compound; method; remark; result
amorphous La0.9Al0.1O1.5 on 4H-SiC; r²SCAN with hybrid band edges; a learned potential made the glass; valence band offset (barrier for holes from the semiconductor into the insulator) 1.78 eV
AuLu/a-SiO2 stack; r2SCAN meta-GGA; a learned potential made the glass; "effective work function 3.63 eV; vacuum work function of the separated metal slab 3.29 eV; unrelaxed Wad 1.97 J m⁻²"
CaI2 on PbBi2Te4; r²SCAN+rVV10; -; "areal binding energy 9.47 meV/Å^2; interfacial distance 3.81 angstrom; interfacial dipole step ΔV -0.0920 eV"
hexagonal CdS(11-20) deposited on LaVO4(001); r²SCAN+rVV10 with HSE06 band edges; -; "valence-band edge of the film above that of the substrate 2.13 eV; conduction-band edge of the film above that of the substrate -0.796 eV"
B1 hafnium monocarbide; r²SCAN+rVV10; -; "interfacial adhesion work W_adh with α-alumina (0001) (DFT, r²SCAN+rVV10) 1.34 J m⁻²; interfacial energy with sapphire(0001) (r2SCAN+rVV10) 2.95 J m⁻²; r2SCAN+rVV10 adhesion-to-cohesion ratio on (0001) sapphire 0.31"
Pm-3m FeCo(110) on P42/ncm AuBr(001); r²SCAN+rVV10; this method failed a lab check: work of separation; work of separation per unit area 0.773 J m⁻²
Ni(111)/WS2(0001) junction; r²SCAN+rVV10; this method failed a lab check: work of separation; work of separation per unit area 1.11 J m⁻²
Fm-3m Ag(111) on I4/mmm Sr4As2O(101), fit 3; r²SCAN+rVV10; -; "minimum atom–atom distance between film and substrate 2.68 angstrom; interface dipole barrier 2.50 eV"